{"compound": "SiO2/Si(001) system with nitrogen incorporation", "system": "Si atom (bonded to 3 Si at 2.30 to 2.42 Å; 0.0 Å from the defect's centre; 1.0 Å into the Si from the interface) at a Si dangling bond (backed by three Si, a centre of the Pb family) (charge 0; spin moment 1 μB; 1.0 Å into the Si from the interface) in a stack", "method": "HSE06 hybrid DFT", "remark": "one small model of the interface", "ground-state IAO charge of Si [e]": -0.12}
{"compound": "HfO2 on Si(110) with an interfacial SiO2 layer", "system": "Si atom (bonded to 4 O at 1.62 to 1.64 Å; 2.1 Å into the amorphous SiO2 from the Si/SiO2 interface at the channel's upper face) in a stack", "method": "HSE06 hybrid DFT", "remark": "one small model of the interface", "ground-state IAO charge of Si [e]": 1.80}
{"compound": "SiO2 on a 4H-SiC(11-20) substrate", "system": "Si atom (bonded to 4 C at 1.88 to 1.89 Å; 6.9 Å into the 4H-SiC from the interface) in a stack", "method": "HSE06 hybrid DFT", "remark": "one small model of the interface", "ground-state IAO charge of Si [e]": 1.07}
{"compound": "SiO2/Si3N4", "system": "Si atom (bonded to 4 O at 1.58 to 1.75 Å; 2.6 Å from the defect's centre; 1.2 Å into the amorphous SiO2 from the interface) at an O vacancy (charge +2; 2.7 Å into the amorphous SiO2 from the interface) in a stack", "method": "HSE06 hybrid DFT", "remark": "one small model of the interface", "ground-state IAO charge of Si [e]": 1.85}
{"compound": "SiO2/Si0.75Ge0.25(001) stack with the Si0.75Ge0.25 coherently strained to silicon", "system": "Si atom (bonded to 3 Si at 2.36 to 2.38 Å and 1 Ge at 2.38 Å; 2.6 Å from the defect's centre; 3.2 Å into the Si0.75Ge0.25 from the interface) at interstitial H (charge -1; 3.4 Å into the Si0.75Ge0.25 from the interface) in a stack", "method": "HSE06 hybrid DFT", "remark": "one small model of the interface; the alloy is an ordered stand-in", "ground-state IAO charge of Si [e]": 0.01}